Computed values

With r²SCAN, we obtain for La3RhAl (C2/m) a formation energy per atom of -0.5 eV/atom.
Calculations on ScHf3Ti2 (P-62m) with r²SCAN yield a formation energy per atom of 0.0 eV/atom.